Computed values

c-BN, Na atom occupying a B lattice site (Na_B), +1 charge state with 3 unpaired e⁻ / HSE06 (partly with r2SCAN force constants) + T-matrix (remark: not checked against measurements; the defect's scattering is probably a little low; a charged defect's resonance can depend on the cell's size; leaves out scattering by the defect's spin or reorientation; from a small supercell, whose images affect the defect strongly) / lowest frequency of resonant phonon scattering, identified from phase shifts, sharp or broad 4.9 THz
wurtzite BeO, As interstitial defect (As_i), q = +3 / PBEsol (partly with r2SCAN force constants) + T-matrix (remark: not checked against measurements; the defect's scattering is probably a little low; a charged defect's resonance can depend on the cell's size) / lowest frequency of resonant phonon scattering, identified from phase shifts, sharp or broad 4.0 THz
zincblende SiC, Pd atom occupying a C lattice site (Pd_C), q = +2 / HSE06 (partly with r2SCAN force constants) + T-matrix (remark: not checked against measurements; the defect's scattering is probably a little low; a charged defect's resonance can depend on the cell's size; from a small supercell, whose images affect the defect strongly) / lowest frequency of resonant phonon scattering, identified from phase shifts, sharp or broad 2.2 THz
c-Si, Ir substitutional (Ir_Si), q = +1 / PBEsol (partly with r2SCAN force constants) + T-matrix (remark: not checked against measurements; from a small supercell, whose images affect the defect strongly) / lowest frequency of resonant phonon scattering, identified from phase shifts, sharp or broad 2.1 THz
monoclinic HfO2, Ti atom occupying a Hf lattice site (Ti_Hf), uncharged / HSE06 (partly with r2SCAN force constants) + T-matrix (remark: not checked against measurements; the host's anharmonic force constants fit less well than usual) / lowest frequency of resonant phonon scattering, identified from phase shifts, sharp or broad 6.2 THz
zinc-blende AlAs [F-43m], Cr on Al's site, charge -1, 4 unpaired electrons / HSE06 (partly with r2SCAN force constants) + T-matrix (remark: not checked against measurements; the defect's scattering is probably a little low; a charged defect's resonance can depend on the cell's size; leaves out scattering by the defect's spin or reorientation; from a small supercell, whose images affect the defect strongly; the force constants are rough) / lowest frequency of resonant phonon scattering, identified from phase shifts, sharp or broad 1.3 THz